Calculated properties

Q: What does r2SCAN+rVV10 give for a surface Hf atom (bonded to 4 O, and to O of the adsorbate; 0.8 Å below the adsorbate-free surface's top heavy atom) beside intact adsorbed acetic acid on clean monoclinic HfO2(001) surface (coverage 0.95 per nm²) (remark: the surface is metastable, as it has a lower form; at best metastable, as a reacted form is lower; a bond of the surface opens)?
A: The shortest bond length Hf-O is 1.92 Å, the longest bond length Hf-O is 2.22 Å and the bond length Hf-O (to the adsorbate) is 1.98 Å.